According to TASK, Al on Zr's site near the interface of amorphous ZrO2 on amorphous Al2O3 (2.7 Å into the amorphous ZrO2 from interface 1, at a site bonded to 8 O) (remark: one site in one model; a metastable level in HSE06; includes a wider rearrangement of the stack; involves a charge at which the stack's own anions bond to each other; the same calculation in HSE06 missed its lab check) has a thermodynamic transition level ε(+1/0) relative to the valence band maximum of amorphous ZrO₂ of 0.86 eV.